We ran r²SCAN+rVV10 on Mg3Sb2 in R-3c and found that its magnitude of the Sb quadrupole coupling constant is 11.7 MHz and its highest Sb NQR frequency is 3.52 MHz.
When the cesium beryllium iodide CsBeI3 in C2/m, monoclinic is calculated with r²SCAN+rVV10, the electron density-of-states effective mass is 2.0 mₑ, the conduction-band effective DOS at 300 K is 7.3e+19 per cm³, the CB1–CB2 separation is 0.01 eV, the mh* is 1.7 mₑ, the DOS effective mass m*_DOS (holes) is 3.3 mₑ and the effective density of states for holes at T = 300 K is 1.5e+20 per cm³.
When Hf3NiPt2GaAl2 in Amm2 is calculated with r2SCAN, the product of resistivity and electron mean free path along the least favourable axis is 406 ×10⁻¹⁶ Ω m².
We ran r2SCAN on Ba2CdAl7 intermetallic in P-4m2, tetragonal and found that its mean ε2 over 800–2500 nm (interband only, no Drude term) is 30.